1. gas-phase formation of ScH$_{3}$ and AlH$_{2}$Br from ScH$_{2}$Br and AlH$_{3}$ via ligand exchange: CCSD(T)//ωB97X-D3(BJ) (remark: not checked against measurements) enthalpy of reaction at 298 K 74.4 kJ mol⁻¹
2. Gd-doped polar orthorhombic HfO$_{2}$ (Pca2₁) with Gd on 6.25% of cation sites and charge-compensating vacancies on 1.56% of O sites, (001) film, +2% biaxial strain, one Hf$_{30}$Gd$_{2}$O$_{63}$ SQS, lowest-barrier unconstrained switching path found, 32 f.u.: HSE06 on r²SCAN+rVV10 geometries (remark: not checked against measurements; the path passes a structure below both polar states; its saddle is one of uniform reversal) polarisation switching barrier 8.6 meV per formula unit
3. LaCl$_{3}$ (10$\bar{1}$0), reaction La(SMe2)* + 3 Cl* → La vacancy + LaCl3(SMe2)(g) at a top La atom (originally bonded to 8 Cl), 1.96 nm² surface cell: RPBE//r²SCAN+rVV10 (remark: not checked against measurements) desorption energy (E$_{des}$) of the etch product 1.76 eV
4. an extra Zn atom in amorphous Ta40W35Si25, relaxed from the largest voids, mean over sites: PBEsol on r²SCAN geometries (remark: not checked against measurements; a learned potential made the glass; the glass settled further at some sites) solution energy relative to bulk Zn 0.70 eV
5. non-crystalline In–Ga–Zn oxide with [In]:[Ga]:[Zn] = 2:1:2, O atom (bonded to 2 In and 1 Zn; 2.71 Å from the defect) at an O vacancy (charge 0; the missing O was bonded to 3 In and 1 Zn; nearest metals In at 1.7 Å, Zn at 1.8 Å, In at 2.1 Å, In at 2.6 Å and Zn at 3.5 Å): r2SCAN meta-GGA (remark: such values missed their lab check; a learned potential made the glass) electric quadrupole coupling constant C_Q of the O-17 nucleus 5.66 MHz, asymmetry parameter η of the electric field gradient tensor 0.79
6. corundum (Al$_{2}$O$_{3}$), fluorine-for-oxygen substitution, total spin moment of 1 μB in the 0 charge state and 0 μB in the -1 charge state: r2SCAN meta-GGA (remark: one charge is never the lowest (negative U); it has rearranged away from the named sites; one vibration describes it poorly; from an extrapolated curve; such values missed their lab check) S (q = -1, from the q = 0 geometry) 50
7. amorphous In2O3, In atom (bonded to 6 O at 2.11 to 2.28 Å), defect-free, quenched sample 5: HSE06 on r²SCAN geometries (remark: such values missed their lab check, which had only other elements; a learned potential made the glass) ¹¹⁵In NQCC (C_Q) -180 MHz
8. ZrN (space group Fm$\bar{3}$m, #225), vacancy-assisted antimony migration, replacing nitrogen, with a nitrogen-site vacancy as its partner: RPBE on r²SCAN geometries (remark: not checked against measurements; activation energies built on it missed their lab check) barrier to long-range 3D migration 2.84 eV, energy of the highest solute–vacancy exchange transition state above the lowest-energy solute–vacancy pair 2.57 eV
9. reaction SiHCl$_{3}$* → SiCl$_{3}$* + H* on Ru/Si-terminated CsCl-type RuSi(110) with 3.1 PF$_{3}$ per nm² preadsorbed, surface cell area 0.97 nm²: harmonic transition-state theory on rev-vdW-DF2 (remark: this method missed its lab check on clean surfaces' barriers; may be too fast, as any rise to the separated fragments isn't counted) log₁₀ of the forward rate constant k$_{f}$ (s⁻¹) at 200 °C 8.6, log₁₀ of the forward rate constant k$_{f}$ (s⁻¹) at 300 °C 9.1, log₁₀ of the forward rate constant k$_{f}$ (s⁻¹) at 400 °C 9.4, log₁₀ of the reaction probability per gas-surface collision at 300 °C, without blocking by the layer -3.4
10. ZnSe, defect pair of a hydrogen interstitial and a hydrogen interstitial, charge 0, atom: Se with 4 Zn at 2.44 to 2.49 Å, 2.9 Å from the defect: PBEsol ΔSCF on r²SCAN geometries (remark: such values missed their lab check, which had only other elements) Se 3d BE shift vs. pristine crystal -0.06 eV
11. 4H-SiC (space group P6$_{3}$mc, #186), defect pair of a sulfur-for-carbon substitution and an arsenic-for-silicon substitution, most favourable atomic arrangement for each defect charge: HSE06 hybrid DFT (remark: the pair may not be bound; not checked against measurements) lowest eigenvalue of the elastic dipole tensor in charge state +2, with the Fermi level at the VBM (positive for lattice expansion) 15.2 eV, middle of the three eigenvalues of the elastic dipole P, charge state q = +2, Fermi level pinned at the VBM, P > 0 for expansion 21.2 eV, largest principal value of the elastic dipole tensor in charge state +2 with the Fermi level at the VBM (positive for lattice expansion) 21.2 eV
12. non-crystalline In–Ga–Zn oxide with [In]:[Ga]:[Zn] = 3:1:2, O atom (of a hydroxyl; neighbours Ga at 1.86 Å (which has 5 O), In at 2.11 Å (6 O); H at 1.015 Å; 1.01 Å from the defect) at interstitial H (charge +1; as a hydroxyl; nearest metals Ga at 2.3 Å, In at 2.7 Å, In at 2.7 Å, In at 2.9 Å and In at 2.9 Å): HSE06 on r²SCAN geometries (remark: such values missed their lab check; a learned potential made the glass; includes a lasting rearrangement of the glass) electric quadrupole coupling constant C_Q of the O-17 nucleus 5.90 MHz, asymmetry parameter η of the electric field gradient tensor 0.43
13. monoclinic ZrO$_{2}$ (space group P2$_{1}$/c, #14), nitrogen interstitial, total spin moment of 1 μB in the +2 charge state and 0 μB in the +1 charge state: DD-r²SCAN ε(+2/+1) − E$_{v}$ 2.53 eV, E$_{c}$ − ε(+2/+1) 3.48 eV
14. the reaction Ru(acac)2(CO)* → Ru(acac)2* + CO* on Al/Ru-terminated RuAl(110), acac: acetylacetonate: harmonic transition-state theory on optB88-vdW//rev-vdW-DF2 (remark: the same calculation in rev-vdW-DF2 missed its lab check on barriers; the barrier may be too low, as DFT didn't follow the whole path) log₁₀ of the forward rate constant k$_{f}$ (s⁻¹) at 200 °C 4.3, log₁₀ of the forward rate constant k$_{f}$ (s⁻¹) at 300 °C 5.8, log₁₀ of the forward rate constant k$_{f}$ (s⁻¹) at 400 °C 7.0, log10(k$_{rev}$/s⁻¹) at 300 °C, per site at unit coverages 3.4
15. HfSiO$_{4}$ (space group I4$_{1}$/amd, #141), scandium-for-hafnium substitution, charge +1, spin 1, about C1 symmetry, nucleus: Si with 4 O at 1.60 to 1.67 Å, 3.28 Å from the atom with the most spin: r²SCAN on HSE06 geometries (remark: a lower, rearranged state exists) N↑ − N↓ in the atom's Voronoi cell -0.012 electrons
16. Cd-substituted wurtzite ZnO (25% cation-site substitution), (0001) film, +3% biaxial strain, one Zn$_{36}$Cd$_{12}$O$_{48}$ SQS, lowest-barrier unconstrained switching path found, 48 f.u.: r2SCAN meta-GGA (remark: not checked against measurements) polarisation switching barrier 40.7 meV per formula unit
17. AlN, defect pair of a magnesium-for-aluminum substitution and a carbon-for-nitrogen substitution, charge -1, spin 1/2, about C3v symmetry, nucleus: Mg with 3 N at 2.01 to 2.02 Å and 1 C at 2.16 Å, part of the defect, 2.16 Å from the atom with the most spin: r²SCAN on HSE06 geometries ²⁵Mg quadrupolar coupling constant C$_{Q}$ 14.0 MHz, N↑ − N↓ in the atom's Voronoi cell 0.080 electrons
18. amorphous oxide of Ga and Zn in the atomic ratio 1:1, O atom (bonded to 2 Ga and 1 Zn at 1.87 to 1.94 Å), quenched structure 7, no defects: r2SCAN meta-GGA (remark: such values missed their lab check; a learned potential made the glass) electric quadrupole coupling constant C_Q of the O-17 nucleus -3.49 MHz, asymmetry parameter η of the electric field gradient tensor 0.78
19. amorphous oxide of In and Ga in the atomic ratio 2:1, 108 O atoms, quenched structure 5, no defects: r2SCAN meta-GGA (remark: not checked against measurements; a learned potential made the glass) initial-state O 1s XPS shift (std. dev. over atoms) 0.37 eV, initial-state min(E$_{B}$) − ⟨E$_{B}$⟩ for O 1s -0.74 eV, highest initial-state O 1s core-level shift (CLS) with respect to the atoms' mean binding energy 0.93 eV
20. amorphous SiO$_{2}$ bearing 4.1 OH groups per square nanometer, C atom (in C12H28HfO4; bonded to H, O and 2 C; C-O 1.48 Å, C-C 1.51 Å) of reacted Hf(OiPr)4 (split into C9H21HfO3 (on O) and C3H7O (on Si)), adsorbed at an areal density of 0.34/nm²: HSE06 ΔSCF on r²SCAN+rVV10 geometries (remark: not checked against measurements; one small patch, and a learned potential made the glass; the surface is metastable, as it has a lower form; other products may be lower) core-level C 1s binding-energy shift (relative to C bonded to H, O and 2 C in gaseous Hf(OiPr)4) 0.40 eV
21. amorphous oxide of In and Zn in the atomic ratio 1:3, O atom (bonded to 3 Zn; to 4 Zn without the defect; 2.90 Å from the defect) at an O vacancy with one H 3.4 Å away (charge -1; as H on metal; the missing O was bonded to 4 Zn; the metals nearest to the vacant site are In at 1.8 Å, Zn at 1.9 Å, Zn at 1.9 Å, Zn at 2.7 Å and Zn at 3.1 Å): r2SCAN meta-GGA (remark: not checked against measurements; a learned potential made the glass; it may ionize in a larger cell; metals trap two of the electrons, and in HSE06 such forms are almost never as stable as charge +1; without the cell's charged background, about 0.2 eV higher per unit of positive charge; with the core hole its sign may differ) O 1s binding energy shift in the initial-state approximation, relative to the O mean in the pristine film -0.38 eV, initial-state contribution to the O 1s binding energy shift, referenced to the same atom with no defect present -0.40 eV
22. reaction Zr(CH$_{3}$)I$_{3}$* → ZrI$_{3}$* + CH$_{3}$* on Al-terminated D0₂₃-ZrAl$_{3}$(110): r²SCAN+rVV10//rev-vdW-DF2 (remark: the same calculation in rev-vdW-DF2 missed its lab check) reaction barrier measured from the adsorbed reactant 0.74 eV
23. CH$_{2}$CN on Ni/Si-terminated NiSi(111) with 2.6 preadsorbed Ni atoms/nm², surface cell area 1.16 nm²: rev-vdW-DF2 q$_{Bader}$(ads) -2.11 e, ΔWF on adsorption -0.20 eV, harmonic ν$_{max}$ of the adsorbate 3108 1/cm
24. aqueous Al-P scission with HCl as the etching species (Al(OH)$_{2}$(H$_{2}$O)-PH$_{2}$ cluster for AlP), microsolvated by 3 additional H2O, c(preassociated etchant) = 1 mol/L, entering ligand first adds to the metal center: ωB97M-V/SMD//B3LYP-D4 (remark: this method missed its lab check; includes the metal's uptake of water; the metal may hold too few waters) free energy of the pre-reaction complex with respect to the isolated reactants at 25 °C -27.2 kJ mol⁻¹, Gibbs free energy of the first transition state (Al-Cl bond formation) relative to the separated reactants at 25 °C -7.6 kJ mol⁻¹, ΔG(INT1) at 25 °C relative to separated reactants (scissile bond intact, incoming non-water ligand coordinated to the metal) -28.5 kJ mol⁻¹, relative Gibbs energy of TS2 (hydrogen transfer, 25 °C, separated reactants as zero) 16.3 kJ mol⁻¹, G$_{rel}$ of intermediate 2 after coordination of a new non-water ligand to the metal and before bond cleavage (25 °C, reference: separated reactants) -72.0 kJ mol⁻¹, relative Gibbs energy of the post-reaction complex (25 °C, separated reactants as zero) -101.1 kJ mol⁻¹
25. HF-induced splitting of SiF$_{3}$-OSi(OH)F$_{2}$ (SiO$_{2}$ model cluster) at its Si–O bond with H$_{3}$O⁺ as co-reactant under aqueous conditions, 3 additional explicit water molecules, 1 M preassociated etchant, associative pathway: ωB97M-V/C-PCM//B3LYP-D4 (remark: this method missed its lab check) Gibbs free energy change at 25 °C on going from the separated reactants to transition state 4 (breaking of the Si-O bond) 49.4 kJ mol⁻¹, relative Gibbs energy of the post-reaction complex (25 °C, separated reactants as zero) 45.7 kJ mol⁻¹
26. initially bare amorphous InGaZnO$_{4}$ surface modified by 12.0 added HCl per nm², recoil ejection of Ga(OH2) from the surface, single trajectory, recoil energy 20.41 eV, whole Ga(OH$_{2}$) group kicked along the outward surface normal, 4 Ga–O bonds to the surface, group's Ga atom 6.90 Å below the topmost atom, 1.16 nm² cell, 0 K: r²SCAN molecular dynamics (remark: may be off, as the trajectory didn't conserve energy well; a learned potential made the glass) potential energy change at 194.66 fs 9.19 eV, potential energy change at 209.63 fs 9.19 eV, potential energy change at 227.03 fs 9.32 eV, potential energy change at 244.05 fs 9.44 eV, potential energy change at 261.06 fs 9.20 eV
27. Cl⁻-induced Ti–N scission under aqueous conditions in the Ti(OH)$_{3}$-NHTi(OH)$_{3}$ cluster model of an oxidized titanium nitride surface, 3 additional explicit water molecules, 1 M etchant, pathway in which the metal first binds the incoming group: ωB97M-V/C-PCM//B3LYP-D4 (remark: this method missed its lab check; the metal has fewer neighbors than in many solids, so may react far more easily than its film; the metal may hold too few waters; ωB97M-V's barriers on metals are below measured ones; forms with a further bridge, which can be much lower, were left out) Gibbs energy of activation at 25 °C taken as the largest increase from the reactants or any preceding minimum 30.7 kJ mol⁻¹, log10(k$_{Eyring}$/s⁻¹) per bond at 25 °C with 1 mol/L etchant 7.4
28. clean Mo(110), band of the skeletal bend at CH bonded to two C and Ru (the lower in wavenumber of 2 such; 2 modes per cell) at the reacting site after the step RuCp2 → Ru(C5H5)* + C5H5*, cell area 1.1 nm²: DFT (PBEsol) (remark: not checked against measurements; the product may have lower forms) integrated IR absorption intensity per cell, polarised along the surface normal 0.0 km/mol
29. wurtzite GaN with 16.7% Zn and 16.7% Si on the cation sublattice, Ga$_{32}$Zn$_{8}$Si$_{8}$N$_{48}$ SQS (one configuration), (0001) film strained biaxially by -2%, homogeneous +P to -P or reverse switching through the layered hexagonal structure: r²SCAN+rVV10 mean displacement of the anion sublattice relative to the cation sublattice 1.337 Å, average effective charge carried by an anion during switching -2.91 e
30. polar orthorhombic (Pca21) ZrO2 with Y on 6.25% of the cation sites and W on 3.12% of the cation sites, stress-free, one quasi-random Zr29Y2WO64 cell: r²SCAN+rVV10 (remark: not checked against measurements) calculated E$_{g}$ (counting any defect levels) 2.96 eV
31. clean Al(111), ordered monolayer of the amine C8H19N (R-NH2 → RNH2*, R = octyl), surface density 4.15 molecules per nm², 2 in each cell: BEEF-vdW on rev-vdW-DF2 geometries (remark: not checked against measurements) bare-surface work function Φ$_{0}$ 4.27 eV
32. Ge(SiH$_{3}$)$_{3}$-SiH$_{3}$ + HF$_{2}$⁻ + NH$_{4}$⁺ reaction (aqueous, Ge-Si cleavage, SiGe cluster model), direct reaction with 1 M pre-associated etchant without forming an adduct, 3 extra explicit solvent waters: B3LYP-D4/C-PCM (remark: this method missed its lab check; ωB97M-V's barriers for Ge and SiGe are far above those from measured etch rates) free energy difference at 25 °C between the two points that fix the ωB97M-V barrier (upper minus lower) 194.6 kJ mol⁻¹